Zn3P2S8 in No. 118 by r2SCAN with HSE06 band edges -> p-type Fermi-level pinning energy relative to the valence band maximum 0.61 eV, n-type pinning energy below the conduction band minimum 1.64 eV
ScYO3 in No. 185 by r2SCAN with HSE06 band edges (remark: only lower bounds) -> p-type Fermi-level pinning energy relative to the valence band maximum 0.84 eV, n-type pinning energy below the conduction band minimum -0.83 eV
SI2O6 in C2/c by r2SCAN+rVV10 with HSE06 band edges (remark: only lower bounds) -> p-type Fermi-level pinning energy relative to the valence band maximum 0.37 eV
RbSb2 in C2/m by r2SCAN+rVV10 with HSE06 band edges -> p-type Fermi-level pinning energy relative to the valence band maximum -0.89 eV, n-type pinning energy below the conduction band minimum -0.19 eV
BiSb3Te6 in No. 8 by r2SCAN+rVV10 with HSE06 band edges -> p-type Fermi-level pinning energy relative to the valence band maximum -0.45 eV, n-type pinning energy below the conduction band minimum 0.12 eV
AgHg2GaS4 in I-42m by r2SCAN with HSE06 band edges -> p-type Fermi-level pinning energy relative to the valence band maximum 0.52 eV, n-type pinning energy below the conduction band minimum -0.18 eV
Ga2CuAgSe4 in No. 82 by r2SCAN with HSE06 band edges (remark: only lower bounds) -> p-type Fermi-level pinning energy relative to the valence band maximum -0.15 eV, n-type pinning energy below the conduction band minimum 0.46 eV
RhYLa2O6 in No. 14 by r2SCAN with HSE06 band edges (remark: only lower bounds) -> p-type Fermi-level pinning energy relative to the valence band maximum -0.76 eV, n-type pinning energy below the conduction band minimum 1.96 eV